compound; symmetry; theory; remark; result; experimental value
rhombohedral MgIn; #166; r2SCAN meta-GGA; -; "theoretical density 4.96 g/cm^3; energy relative to competing phases 21 meV atom⁻¹; cohesive energy (E_coh) 2.17 eV/atom; electronic DOS g(EF) 0.36 per eV per atom"; -
NdCrO3; Pnma; HSE06 hybrid DFT; 4f moments left out; "maximum local magnetic moment 2.40 μB; spontaneous magnetization 0.00 T; energy advantage of parallel spin alignment over the best alternative arrangement -47 meV per magnetic atom"; ordered moment = 2.6 μB (orthorhombic perovskite, for Cr, neutron diffraction)
rhombohedral ordered FeBr1.5Cl1.5; #155; r2SCAN+U+rVV10; -; computed Eg^dir 1.57 eV; -
hexagonal Tl3OBr; #194; r2SCAN+rVV10; -; total magnetic moment per atom 0.0 Bohr magnetons per atom; -